Simulation summary

We ran PBE on the (11-20) Mo3CrN4 surface in P-6m2 (5.6 Å film) (remark: doubtful) and found that its work function Φ is 4.22 eV.

When the (010) W3Ge2Si4 surface in C2/m (6.9 Å film) is calculated with RPBE, the density of states N(E) averaged over approximately EF ± 0.2 eV is 0.669 states/eV per atom.

We ran HSEsol on the (110) surface of Li3Sb in Fm-3m (4.6 Å film) and found that its ionization energy is 3.81 eV. Experiment gives Li3Sb (α, Na3As type, P63/mmc) an ionisation energy of 3.9 eV (photoemissive threshold).

We ran SCAN on B substituting for C in TaC in I4/mmm (under -1.6% of biaxial strain in the (001) plane, 1 in 16) and found that its density of states N(E) averaged over approximately EF ± 0.4 eV is 0.299 states/eV per atom.